Computed values

Calculations on rhombohedral KNbO3 (R3m) (-4.5% biaxial strain in the (11-20) plane) with r2SCAN yield a strain energy of 51.76 meV per atom and a direction-averaged in-plane stress σip (positive for tension) of -16.22 GPa. With r2SCAN, we obtain for ZrSnS₄ (zirconium tin sulfide) (P4̄m2, #115) (-1% [001] uniaxial strain) a strain energy of 0.404 meV per atom and a uniaxial stress (tension positive) of -0.511 GPa. Calculations on intermetallic CoNi₃Sn₂ (P3̄m1, #164) ((0001)-plane biaxial strain: -2.4%) with PET-OMat-S (machine-learned potential) yield a strain energy of 18.64 meV per atom and a direction-averaged in-plane stress σip (positive for tension) of -9.050 GPa. With EAM (force field), we obtain for WNi4Al3 (I4/mmm) (+2% uniaxial strain along [001], other dimensions held) a strain energy of 1.823 meV per atom and a uniaxial stress (tension positive) of 2.047 GPa. Calculations on RbGeBi (P6₃mc, #186) (strained +5.4% in shear between [11̄00] and [0001]) with r2SCAN yield a strain energy of 4.576 meV per atom and a shear stress component of 0.726 GPa. With optB88-vdW, we obtain for α-Li₃Sb ((0001)-plane biaxial strain: +2.4%) a strain energy of 5.785 meV per atom and a direction-averaged in-plane stress σip (positive for tension) of 1.783 GPa. With PET-MAD-S 1.6 (machine-learned potential), we obtain for TiNbN₂ (titanium niobium nitride) (P4/mmm, #123) ((001) in-plane biaxial strain of +1.6%, no out-of-plane cell relaxation) a strain energy of 10.20 meV per atom and a direction-averaged in-plane stress σip (positive for tension) of 9.551 GPa. Calculations on W4S4Te3Se (Cm) (-2.4% uniaxial strain along [010]) with PET-MAD-S 1.6+D3(BJ) (machine-learned potential) yield a strain energy of 6.807 meV per atom and a uniaxial stress (tension positive) of -4.444 GPa. With PBEsol, we obtain for BaCaAg₂As₂ (barium calcium silver arsenide) (P3̄m1, #164) (-0.75% [112̄0] uniaxial strain) a strain energy of 0.445 meV per atom and a uniaxial stress (tension positive) of -0.758 GPa. Calculations on wurtzite InN (strained +3.38% in shear between [11̄00] and [112̄0]) with r2SCAN yield a strain energy of 3.139 meV per atom and a shear stress component of 1.900 GPa. With PBEsol, we obtain for WTiIr₂O₈ (tungsten titanium iridium oxide) (Cmm2, #35) ((100)-plane biaxial strain: -0.5%) a strain energy of 1.170 meV per atom and a direction-averaged in-plane stress σip (positive for tension) of -3.030 GPa. With PET-OMAD-S (machine-learned potential), we obtain for La₄Y₃AlO₁₂ (lanthanum yttrium aluminum oxide) (P1̄, #2) ((100)-plane biaxial strain: +1.2%) a strain energy of 2.388 meV per atom and a direction-averaged in-plane stress σip (positive for tension) of 2.075 GPa.